First-principles data

1. NiAlAs (F4̄3m, no. 216): DFT (r2SCAN) ε_2^inter(3 eV) 26, ε_2^inter(5 eV) 11